First-principles data

HSE06 run on orthorhombic lead(II) zirconate, Ge_Zr finished: minimum Ge–O interatomic distance in charge state -2 = 1.95 Å, Δr(Ge) from the lattice site, q = -2 = 0.36 Å